First-principles data

The point defect V$_\text{In}^{×}$ (site 2 of 2) in In$_2$AlSb$_3$ (Pmmn) (supercell size: 24 atoms, reference: pure elements) was studied in TM (remark: doubtful: it includes the strain energy of another functional's geometry), where its energy of formation equals 0.90 eV.